crystal; symmetry; system; method; lattice thermal conductivity within one 100 nm grain (a) [W/(m K)]; lattice thermal conductivity within one 100 nm grain (b) [W/(m K)]; lattice thermal conductivity within one 100 nm grain (c) [W/(m K)]
Ca4NSbTe; Cmcm; T = 600 K; r²SCAN+rVV10; 1.9; 0.87; 1.9
InMn2O6Sc; R3; T = 600 K; r²SCAN+U; 3.0; 3.0; 3.0
CuOSSc; R-3m; T = 300 K; r2SCAN; 2.4; 2.4; 1.8
AsCaMg2P; P3m1; T = 300 K; r2SCAN; 4.7; 4.7; 3.1